Computed values

Ga3B2P5 (Imm2) by PBEsol (remark: doubtful: the gap is so narrow that the bands may be inverted) => hole effective mass m_h* harmonically averaged over directions 0.360 mₑ
Ga2GeTe (I-42d) by r²SCAN => hole effective mass m_h* harmonically averaged over directions 0.099 mₑ
Ba5OSe4 (Immm) by r²SCAN => hole effective mass m_h* harmonically averaged over directions 0.598 mₑ
K2Pb2S3 (C2/m) by PBEsol => hole effective mass m_h* harmonically averaged over directions 0.491 mₑ, G_Hill 9.50 GPa, Hill-averaged Young's modulus 24.24 GPa, Voigt-Reuss-Hill Poisson ratio ν_VRH 0.276, speed of sound (longitudinal, polycrystalline) 2.657 km/s
CsBrCl2 (P63/mmc) by mTASK (remark: doubtful) => hole effective mass m_h* harmonically averaged over directions 2.717 mₑ
GeAl2O4 (Ama2) by r²SCAN => hole effective mass m_h* harmonically averaged over directions 2.288 mₑ, frequency of the highest optical mode at Γ in the computed cell 1022 cm-1
Ga2Al2BN5 (R3m) by LDA => hole effective mass m_h* harmonically averaged over directions 0.652 mₑ
NdHI2 (P63/mmc) by rVV10+SOC => hole effective mass m_h* harmonically averaged over directions 3.778 mₑ, highest spin magnetic moment among all atomic sites 2.876 μB, magnitude of the largest atomic orbital magnetic moment 0.790 μB
Cs2PbZn2Te4 (C2/m) by r²SCAN (remark: doubtful) => hole effective mass m_h* harmonically averaged over directions 0.923 mₑ
Sn2F3Br (Cmcm) by r²SCAN => hole effective mass m_h* harmonically averaged over directions 0.797 mₑ
CdSnGeZnSe4 (Pm) by PBEsol => hole effective mass m_h* harmonically averaged over directions 0.556 mₑ, G_Hill 13.62 GPa, Hill-averaged Young's modulus 35.65 GPa, Voigt-Reuss-Hill Poisson ratio ν_VRH 0.309, speed of sound (longitudinal, polycrystalline) 2.954 km/s
Pb2Cd2S3Se (R-3m) by r²SCAN => hole effective mass m_h* harmonically averaged over directions 0.452 mₑ
RbRhSe2 (R3m) by vdW-DF2 => hole effective mass m_h* harmonically averaged over directions 1.466 mₑ
CsRbLi2BrCl3 (Cm) by PBEsol (remark: doubtful) => hole effective mass m_h* harmonically averaged over directions 2.033 mₑ
Li2MgThTe4 (P2/m) by PBEsol (remark: doubtful) => hole effective mass m_h* harmonically averaged over directions 0.524 mₑ
YTaO4 (Cmc21) by r²SCAN (remark: doubtful) => hole effective mass m_h* harmonically averaged over directions 2.113 mₑ